Task: estimate the DFT-r2SCAN result for the Ir-Cu-Al compound IrCuAl2 (space group Cmme, orthorhombic) (r2SCAN structure, axes a < c < b).
Answer: Fermi velocity averaged over the Fermi surface 5.80 ×10⁵ m/s

Task: estimate the DFT-r2SCAN result for the Li-Zn-Sn compound Li3Zn2Sn4 (space group P6_3/mmc, hexagonal) (r2SCAN structure).
Answer: Fermi velocity averaged over the Fermi surface 6.83 ×10⁵ m/s

Q: What does LAK give for the Ba-Tl compound BaTl4 (space group C2/m, monoclinic) (r2SCAN structure, axes b < c < a)?
A: The Fermi velocity averaged over the Fermi surface is 5.87 ×10⁵ m/s.

Task: estimate the LAK result for the Ca-Pd-Ag compound Ca2Pd2Ag (space group Immm, orthorhombic) (r2SCAN structure, axes a < b < c).
Answer: Fermi velocity averaged over the Fermi surface 8.24 ×10⁵ m/s

Task: estimate the DFT-PBEsol result for NaCu4S4 (space group P-3m1) (r2SCAN structure).
Answer: Fermi velocity averaged over the Fermi surface 4.62 ×10⁵ m/s

Task: estimate the DFT-PBEsol result for HfBeSi (space group P63/mmc) (r2SCAN structure).
Answer: Fermi velocity averaged over the Fermi surface 6.07 ×10⁵ m/s

Task: estimate the DFT-HSE06 result for CsCl-type LiPb (r2SCAN structure) (remark: the lattice has imaginary phonons at 295 K in one or more functionals).
Answer: Fermi velocity averaged over the Fermi surface 16.5 ×10⁵ m/s

Task: estimate the r2SCAN+SOC result for ε-tantalum nitride (space group P-62m, hexagonal) (r2SCAN structure).
Answer: Fermi velocity averaged over the Fermi surface 7.60 ×10⁵ m/s

Task: estimate the r2SCAN+SOC result for the Li-Au compound Li3Au (space group Fm-3m, cubic) (r2SCAN structure) (remark: the lattice has imaginary phonons at 295 K in one or more functionals).
Answer: Fermi velocity averaged over the Fermi surface 8.93 ×10⁵ m/s

Task: estimate the LAK result for the Rb-Cd-Tl compound Rb5Cd2Tl11 (space group Amm2, orthorhombic) (r2SCAN structure, axes a < c < b).
Answer: Fermi velocity averaged over the Fermi surface 6.35 ×10⁵ m/s

Q: What does LAK give for C15 NaPt2 (space group Fd-3m, cubic) (r2SCAN structure)?
A: The Fermi velocity averaged over the Fermi surface is 8.35 ×10⁵ m/s.

Q: What does DFT-r2SCAN give for CaTl3 (space group Pm-3m) (r2SCAN structure)?
A: The Fermi velocity averaged over the Fermi surface is 11.1 ×10⁵ m/s.

Task: estimate the LAK result for the Y-Cu-Al compound YCuAl (space group P-62m, hexagonal) (r2SCAN structure).
Answer: Fermi velocity averaged over the Fermi surface 4.55 ×10⁵ m/s

Q: What does DFT-PBEsol give for Li2La2Ge3 (space group Cmcm) (r2SCAN structure, axes a < c < b)?
A: The Fermi velocity averaged over the Fermi surface is 3.99 ×10⁵ m/s.

Q: What does LAK give for L21 Rh2CuSn (r2SCAN structure)?
A: The Fermi velocity averaged over the Fermi surface is 7.21 ×10⁵ m/s.

Q: What does r2SCAN+SOC give for the scandium platinum silicide Sc2Pt3Si2 (space group Pbam, orthorhombic) (r2SCAN structure, axes c < a < b)?
A: The Fermi velocity averaged over the Fermi surface is 3.58 ×10⁵ m/s.

Q: What does r2SCAN+SOC give for Nb7B6C3 (space group Cmmm, orthorhombic) (r2SCAN structure, axes a < c < b)?
A: The Fermi velocity averaged over the Fermi surface is 5.17 ×10⁵ m/s.

Task: estimate the DFT-PBEsol result for the zirconium platinum germanide ZrPtGe (space group Pnma, orthorhombic) (r2SCAN structure, axes b < a < c) (remark: its Fermi surface is small, so slight doping could change this greatly).
Answer: Fermi velocity averaged over the Fermi surface 3.16 ×10⁵ m/s

Q: What does LAK give for K2Ni12As7 (space group P-6) (r2SCAN structure)?
A: The Fermi velocity averaged over the Fermi surface is 2.66 ×10⁵ m/s.

Task: estimate the LAK result for the Li-Mg-Pb compound Li2MgPb (space group Fm-3m, cubic) (r2SCAN structure).
Answer: Fermi velocity averaged over the Fermi surface 10.1 ×10⁵ m/s

Task: estimate the LAK result for the zirconium phosphide Zr7P4 (space group C2/m, monoclinic) (r2SCAN structure, axes b < c < a).
Answer: Fermi velocity averaged over the Fermi surface 2.73 ×10⁵ m/s

Q: What does DFT-PBEsol give for La5Ru3Al2 (space group I213) (r2SCAN structure)?
A: The Fermi velocity averaged over the Fermi surface is 2.45 ×10⁵ m/s.

Task: estimate the LAK result for platinum dibismuthide (PtBi2) (space group Pbca, orthorhombic) (r2SCAN structure, axes a < b < c) (remark: without dispersion, so weakly bound layers or chains may lie too far apart).
Answer: Fermi velocity averaged over the Fermi surface 5.50 ×10⁵ m/s

Task: estimate the DFT-r2SCAN result for the Sr-Pt-Sn compound SrPtSn (space group Pnma, orthorhombic) (r2SCAN structure, axes b < a < c).
Answer: Fermi velocity averaged over the Fermi surface 5.77 ×10⁵ m/s